DFT results

Crystal & Space group & Functional & Remark & E_form [eV/atom] \\
\hline
WRb2O4 & No. 227 & PBE & - & -2.14 \\
CdSiN2 & R3m & MACE-MPA-0 (machine-learned potential) & - & -0.17 \\
Ga4TeSeS2 & Pm & rSCAN & doubtful: it includes the strain energy of another functional's geometry & -0.57 \\
ordered GaP0.5As0.5 & No. 160 & SevenNet-0 (machine-learned potential) & - & -0.38 \\
BiHg2Cl & No. 160 & PW91 & doubtful: it includes the strain energy of another functional's geometry & -0.15 \\
ordered Sn0.4Si0.1Ge0.5 & No. 44 & LDA & doubtful: it includes the strain energy of another functional's geometry & 0.07 \\
In4NPSb2 & No. 160 & PBE & - & 0.12 \\
Ni2CoSi6 & No. 71 & LDA & - & -0.55 \\
Ta2WReS8 & Pmm2 & PBE+D3(BJ) & - & -1.03 \\
Al2YLaO6 & No. 44 & r2SCAN & doubtful: it includes the strain energy of another functional's geometry & -3.66 \\
ordered Hf0.125Ti0.875Si & No. 69 & r2SCAN & - & -0.51 \\
GeScSbSe4 & No. 119 & PBEsol & - & -0.68 \\
Cd3S2Te & No. 156 & LDA & - & -0.53 \\
ordered Nb0.5Ta1.5Pt & No. 26 & r2SCAN & doubtful: it includes the strain energy of another functional's geometry & -0.36 \\
VTiC2 & No. 74 & r2SCAN & doubtful: it includes the strain energy of another functional's geometry & -0.80 \\
rock salt YSe & No. 225 & PBE & - & -1.78 \\